Computed values

intermetallic WNb$_4$ (#12) by HSE03 -> theoretical band gap 0.00 eV